According to r2SCAN, rhombohedral Cd4MgTe5 (R-3m) has a density of electronic states g(E) within roughly 0.2 eV on either side of the Fermi level of 0.334 states/eV per atom.
At the SG4 level, cubic NbRh2 (Fd-3m) shows a density of electronic states g(E) within roughly 0.2 eV on either side of the Fermi level of 1.435 states/eV per atom, a shear modulus (VRH average) of 116.1 GPa, a Young's modulus (Voigt–Reuss–Hill average) of 303.7 GPa, a second-order elastic constant C11 of 379.4 GPa, a second-order elastic constant C12 of 205.6 GPa and a second-order elastic constant C44 of 140.9 GPa.
At the r2SCAN level, tetragonal Y2RuSi2 (P4/mbm) shows a density of electronic states g(E) within roughly 0.2 eV on either side of the Fermi level of 0.492 states/eV per atom.
At the vdW-DF2 level, rhombohedral In2Ga3AsBi4 (R3m) shows a density of electronic states g(E) within roughly 0.2 eV on either side of the Fermi level of 0.247 states/eV per atom.
According to WC, trigonal Y3PdIn2 (P-3m1) has a density of electronic states g(E) within roughly 0.2 eV on either side of the Fermi level of 0.800 states/eV per atom.
According to AM05, cubic La3YO (Pm-3m) (under 2 GPa) has a density of electronic states g(E) within roughly 0.2 eV on either side of the Fermi level of 0.817 states/eV per atom.
According to r2SCAN, orthorhombic Sc2SiGe (Amm2) (shear strain of +3.38% between the [010] and [001] directions) has a density of electronic states g(E) within roughly 0.2 eV on either side of the Fermi level of 0.475 states/eV per atom, a Fermi velocity averaged over the Fermi surface of 4.679 10⁵ m/s, a strain energy Es of 4.245 meV/atom and a shear stress of 2.151 GPa.
At the BLYP level, trigonal Ga2AlBSb4 (P3m1) ((0001) biaxial strain, ε = +2%) shows a density of electronic states g(E) within roughly 0.2 eV on either side of the Fermi level of 0.068 states/eV per atom, a strain energy Es of 7.164 meV/atom and a direction-averaged in-plane stress σip (positive for tension) of 1.903 GPa.